compound & space group & functional & remark & ΔH_mix relative to InP (F-43m) and InSb (F-43m) [meV/atom] \\
\hline
In₄SbP₃ & P-43m & HSE06 & doubtful: it includes the strain energy of another functional's geometry & 43.22 \\